Simulation summary

formula	symmetry	case	functional	remark	result
clean TiN(100)	-	C atom (bonded to H and 2 C) of intact adsorbed acetylacetone (enol), θ = 0.86 nm⁻²	RPBE ΔSCF on r²SCAN+rVV10 geometries	its lab check passed, but had no case like this	BE(C 1s) relative to the Fermi edge with single-line experimental calibration 284.46 eV
N interstitial at the (110) twin boundary in MnP-type NiSi	-	1 solute atom per 0.68 nm²	DFT (PBEsol)	not checked against measurements	segregation energy of the most favorable segregation site, with respect to an interstitial site in bulk NiSi (negative for binding) -0.49 eV
oxidative addition Ir(CH2CHCH2)(CO)2(g) + HCl(g) → IrH(CH2CHCH2)Cl(CO)2(g)	-	-	ωB97M-V//ωB97X-D3(BJ)	-	transmission coefficient κ (Eckart tunneling, highest TS, 100 °C) 1.3; transmission coefficient κ (Eckart tunneling, highest TS, 200 °C) 1.2; transmission coefficient κ (Eckart tunneling, highest TS, 300 °C) 1.1; transmission coefficient κ (Eckart tunneling, highest TS, 400 °C) 1.1
β-Si3N4	-	Al_{Si}-O_{i} complex, charge +1, spin 1, about C1 symmetry, nucleus: Si with 4 N at 1.71 to 1.77 Å, 1.77 Å from the atom with the most spin	HSE06 hybrid DFT	the isotropic part lacks core polarization	isotropic ²⁹Si hyperfine parameter A_iso 11.5 MHz; anisotropic ²⁹Si hyperfine constant b (A∥ = a + 2b) -0.04 MHz
HfCl4/(2×2)-O/Pt(111) with a quarter monolayer of fcc-site O	-	molecularly adsorbed at 0.94 per nm²	rev-vdW-DF2	a bond of the surface opens	shortest bond from adsorbate Hf to surface O 1.88 Å
otherwise H-terminated Si(001)-(2×1)	-	reaction Si3H8(g) → Si2H5* + SiH3* (dissociative adsorption) at the two atoms of one dimer (bare Si and bare Si), in-plane supercell area 2.36 nm²	transition-state theory on rev-vdW-DF2//r²SCAN+rVV10	r2SCAN+rVV10 missed its lab check on barriers; a lower path may exist	log10[k(800 °C)/s⁻¹], starting from the adsorbed state 10.4; log10[k(1000 °C)/s⁻¹], starting from the adsorbed state 10.8
the reaction OH* → H* + O* on Si-terminated C54-TiSi2(111)	-	-	harmonic transition-state theory on rev-vdW-DF2	this method missed its lab check on barriers	base-10 logarithm of the forward reaction rate constant in s⁻¹ at 200 °C 7.0; base-10 logarithm of the forward reaction rate constant in s⁻¹ at 300 °C 8.0; base-10 logarithm of the forward reaction rate constant in s⁻¹ at 400 °C 8.8; lg(k_rev/s⁻¹) at 300 °C, site-normalised, unit coverages 2.8
vacant Si site near the boundary between HfO2 and a Si(001) substrate	-	Si side of interface 1 (upper Si(001) face adjoining HfO2), depth 4.6 Å, site with 4 Si neighbors	HSE06 hybrid DFT	one site in one model; one charge is only metastable; the defect moves or rebonds away from this site; not converged with the cell's size; this method missed its lab check	vertical CTL (-1 → -2) referenced to the Si VBM 1.46 eV; Franck-Condon relaxation energy in charge state -2 after the vertical transition from -1 0.24 eV; vertical CTL (-2 → -1) referenced to the Si VBM 0.98 eV; Franck-Condon relaxation energy in charge state -1 after the vertical transition from -2 0.24 eV; configuration coordinate displacement ΔQ for the -1/-2 transition 2.9 amu^½ Å
hcp Co	P63/mmc	Ir_{Co}	RPBE	-	m_loc (solute) 0.5 Bohr magnetons; defect-induced change in total magnetic moment -1.1 Bohr magnetons
gas-phase reaction PH2(hmds) → PH + SiMe3(NHSiMe3)	-	hmds: bis(trimethylsilyl)amido	PBE0-D3(BJ)	not checked against measurements; the products need a change of spin	Δ‡H at 298 K (one step) 218.9 kJ/mol; Δ‡S (one step, 298 K, 1 bar) 5 J/(mol K)
the reaction Al(CH3CH(CH2)CH3)(iPr-amd)* → Al(iPr-amd)* + CH3CH(CH2)CH3* on Al/Ni-terminated NiAl(110)	-	iPr-amd: N,N'-diisopropylacetamidinate	rev-vdW-DF2	-	Al-C separation at the saddle point for the dissociating bond 3.06 Å; imaginary frequency of the transition state (magnitude, rigid slab) 54 cm^-1; net atomic Bader charges summed over the adsorbate in the transition state 0.15 e; change in forward activation energy on including zero-point energy -0.05 eV
the reaction Mo((CH3)3CN)2(CH3)Cl* + H* → Mo((CH3)3CN)2Cl* + CH4* on Mo(110)	-	-	r²SCAN+rVV10//rev-vdW-DF2	the same calculation in rev-vdW-DF2 missed its lab check; a ligand is bound by another atom than usual; further bonds break past the saddle	barrier height from the separately adsorbed reactants 1.23 eV
gaseous As4⁻	-	doublet, anion of: tetraarsenic	ωB97X-D3(BJ)	-	zero-point energy correction 0.095 eV
interstitial H in loosely packed, low-density amorphous InGaZnO4 (4.75 g/cm³)	-	realization no. 5 of the 168-atom cell, electron chemical potential at the CBM, atomic reference ½H2	HSE06 hybrid DFT	a learned potential made the glass; the activation energy is too high, to judge by measurements	combined formation (lowest) and long-range migration energy, E_f + E_b, in the +1 charge state 0.75 eV
hydroxylated monoclinic HfO2 (-111) facet with 2.3 terminal OH and 2.3 μ-OH groups per nm²	-	C atom (bonded to 3 H and C) of intact adsorbed EtI, θ = 0.76 nm⁻²	r²SCAN on r²SCAN+rVV10 geometries	-	Bader atomic charge q(C) in the electronic ground state 0.11 e; Bader charge on C in the core-hole state, including the charge of the hole -1.11 e; ΔN_Bader of the adsorbate (core-hole state minus ground state, overestimates charge transfer) 0.09
ZrCl4 on hydroxylated β-phase Ga2O3(010), 5.8 terminal and 5.8 bridging OH per nm²	-	molecularly adsorbed at 0.73 per nm²	ωB97M-V//r²SCAN+rVV10	not checked against measurements; partly dissociated, with a bond stretched by over 18%; at best metastable, as a reacted form is lower in r2SCAN+rVV10	adsorption energy, defined as E(adsorbate/surface) − E(surface) − E(free adsorbate) -2.63 eV